Computed values

formula  case  functional  calculated E_gap [eV]  experiment
zinc oxide  ε_[112̄0] = +1%, uniaxial  WC  0.65  unstrained ZnO (adamantine, P63mc): band gap 3.3 eV (300 K)